{"formula": "PbMgSi₂O₆", "sg": "C2/c", "xc": "r2SCAN shifted to the HSE06 gap + SOC", "refractive index at 589 nm in a direction 22° from the a axis": 1.86, "refractive index for 589 nm light polarised parallel to the b-axis": 1.88, "589 nm refractive index for polarization 37° off the c-axis": 1.94}
{"formula": "EuP₆N₁₂H₄", "sg": "Fmm2", "xc": "r²SCAN", "me* [m0]": 0.89}
{"formula": "Ca2Ga6Al", "sg": "P-3m1", "xc": "r²SCAN", "main component Vzz of the EFG tensor at Ca [×10²¹ V/m²]": 0.74, "quadrupole asymmetry parameter for calcium": 0.00, "magnitude of the Ca quadrupole coupling constant [MHz]": 0.735, "highest nuclear quadrupole resonance frequency of calcium [MHz]": 0.157, "main component Vzz of the EFG tensor at Ga [×10²¹ V/m²]": -4.85, "quadrupole asymmetry parameter for gallium": 0.74}
{"formula": "Ca2AgCoF8", "sg": "Cmmm", "xc": "r2SCAN+U", "minimum Co–F interatomic distance [Å]": 1.97, "minimum Ag–F interatomic distance [Å]": 2.14, "minimum Ca–F interatomic distance [Å]": 2.24}
{"formula": "MgSeF6", "sg": "P21/c", "xc": "r²SCAN", "mh* along b [m0]": 5.9, "hole effective mass mh* at 5° from the (001) normal [m0]": 12, "hole effective mass at 5 degrees from the crystallographic a direction [m0]": 34}
{"formula": "Sb₂Si₃O₉", "sg": "P6₃/m", "xc": "r2SCAN+rVV10", "∂Eg/∂p [meV/GPa]": -37.8, "calculated slope of Eg versus the natural logarithm of volume [eV]": 1.87, "calculated volume deformation potential of the minimum direct band gap [eV]": 1.41, "B [GPa]": 49.5}
{"formula": "V₅Ir₄Pd", "sg": "P4/mmm", "xc": "r²SCAN", "magnetic moment per atom [μB/atom]": 0.00}
{"formula": "YAg₃Al₂", "sg": "Cmcm", "xc": "r²SCAN", "real dielectric function ε1(633 nm)": -3.9, "ε2 at 633 nm": 17}
{"formula": "CsLiNpSe₃", "sg": "Cmcm", "xc": "r2SCAN+rVV10", "hole effective mass along a [m0]": 1.2, "hole effective mass along the c axis [m0]": 3.6, "mh* along b [m0]": 32}
{"formula": "CePt₂B", "sg": "P6₂22", "xc": "r²SCAN", "density of electronic states at εF [per eV per atom]": 0.36}
{"formula": "Ni₂PtGa", "sg": "P4/mmm", "xc": "r²SCAN", "remark": "metallic, and in good metals electrons carry most of the heat", "Pugh ratio (K/G)": 2.32, "compressional wave velocity [km s⁻¹]": 5.12, "speed of sound (transverse waves) [km s⁻¹]": 2.68, "average sound speed v_avg [km s⁻¹]": 3.00, "Debye temperature θD [K]": 385, "amorphous limit of the lattice thermal conductivity [W/(m K)]": 1.1}
{"formula": "C₁₀H₈Cl₂MnN₂", "sg": "Pban", "xc": "r2SCAN+rVV10", "minimum H–C interatomic distance [Å]": 1.08, "minimum N–C interatomic distance [Å]": 1.34, "C–C nearest-neighbor distance [Å]": 1.38, "minimum N–Mn interatomic distance [Å]": 2.25, "minimum Mn–Cl interatomic distance [Å]": 2.53}
{"formula": "CaNiAs₂", "sg": "I4̄m2", "xc": "r²SCAN", "E_f [eV/atom]": -0.75}
{"formula": "LaAgSi", "sg": "P63/mmc", "xc": "r²SCAN", "C_abs/V of a small sphere in water (400–700 nm) [μm²/μm³]": 17, "C_abs/V of a small sphere in water (700–1350 nm) [μm²/μm³]": 4.6}
{"formula": "AgNbTe₂", "sg": "Cm", "xc": "r2SCAN+rVV10", "volume [Å³ per atom]": 24.5}
{"formula": "CsNaZrSe₃", "sg": "Cmcm", "xc": "r2SCAN+rVV10", "E_f [eV/atom]": -1.55}